{"compound": "a-InGaZnO₄ at a low density of 5.24 g/cm³", "system": "Ga atom (bonded to 4 O at 1.82 to 1.88 Å) (the lower in coupling of 2 such), quenched structure 3, no defects", "method": "LAK on r²SCAN geometries", "remark": "such values missed their lab check; a learned potential made the glass", "C_Q(⁷¹Ga) [MHz]": 14.3}